Calculated properties

We ran hybrid DFT (HSE06) on Ge on Al's site next to Hf on Al's site in alpha-Al2O3 [R-3c] (charge +1, spin 1/2, about C3 symmetry, nucleus: Al with 6 O at 1.83 to 1.98 Å, 3.4 Å from the atom with the most spin, mean of 3 alike) (remark: this charge is never the stable one; the isotropic part lacks core polarization) and found that its aluminum-27 A-tensor principal value closest to zero is 4.17 MHz, its aluminum-27 A-tensor principal value ranked second by magnitude is 4.33 MHz and its largest-magnitude principal component of A(²⁷Al) is 6.35 MHz. When the scandium–germanium complex (Sc_Al–Ge_Al) in AlN (charge 0, spin 1/2, about C1 symmetry, nucleus: Al with 4 N at 1.88 to 1.89 Å, 3.17 Å from the atom with the most spin) is calculated with hybrid DFT (HSE06) (remark: this charge is never the stable one; the isotropic part lacks core polarization), the aluminum-27 A-tensor principal value closest to zero is 29.8 MHz, the aluminum-27 A-tensor principal value ranked second by magnitude is 29.9 MHz and the largest-magnitude principal component of A(²⁷Al) is 36.0 MHz. We ran hybrid DFT (HSE06) on the lithium–aluminum complex (Li_Ga–Al_Ga) in monoclinic Ga2O3 (charge +1, spin 3/2, on the Ga site with 4 O at a mean 1.84 Å and the Ga site with 6 O at a mean 2.00 Å, about C1 symmetry, nucleus: Al with 6 O at 1.87 to 2.02 Å, part of the defect, 1.94 Å from the atom with the most spin) (remark: the ground state is unsure; the isotropic part lacks core polarization) and found that its aluminum-27 A-tensor principal value closest to zero is -6.41 MHz, its aluminum-27 A-tensor principal value ranked second by magnitude is -7.52 MHz and its largest-magnitude principal component of A(²⁷Al) is -7.81 MHz. We ran hybrid DFT (HSE06) on the nitrogen–aluminum complex (N_C–Al_C) in diamond (C) (charge +1, spin 1/2, about Cs symmetry, nucleus: Al with 1 N at 1.76 Å and 3 C at 1.76 to 1.80 Å, part of the defect, 1.79 Å from the atom with the most spin) (remark: probably depends on the cell's size; the isotropic part lacks core polarization) and found that its aluminum-27 A-tensor principal value closest to zero is 0.09 MHz, its aluminum-27 A-tensor principal value ranked second by magnitude is -64.1 MHz and its largest-magnitude principal component of A(²⁷Al) is -66.2 MHz. We ran hybrid DFT (HSE06) on the nitrogen–aluminum complex (N_O–Al_Hf) in ordered Hf0.5Zr0.5O2 [Pc, No. 7] (polar orthorhombic phase, Hf and Zr in alternate (001) planes, charge +3, spin 1/2, on the O site with 2 Hf and 1 Zr at a mean 2.11 Å, about C1 symmetry, nucleus: Al with 4 O at 1.79 to 1.89 Å, 1 N at 1.94 Å, 1 Hf at 2.91 Å and 1 Zr at 2.93 Å, part of the defect, 1.94 Å from the atom with the most spin) (remark: the isotropic part lacks core polarization) and found that its aluminum-27 A-tensor principal value closest to zero is 27.2 MHz, its aluminum-27 A-tensor principal value ranked second by magnitude is 27.8 MHz and its largest-magnitude principal component of A(²⁷Al) is 43.0 MHz. When Al on Zn's site next to Cu on Zn's site in wurtzite ZnO [P63mc] (charge +1, spin 1/2, about Cs symmetry, nucleus: Al with 4 O at 1.77 to 1.79 Å, part of the defect, 3.28 Å from the atom with the most spin) is calculated with hybrid DFT (HSE06) (remark: the isotropic part lacks core polarization), the aluminum-27 A-tensor principal value closest to zero is -0.78 MHz, the aluminum-27 A-tensor principal value ranked second by magnitude is -0.84 MHz and the largest-magnitude principal component of A(²⁷Al) is 0.86 MHz.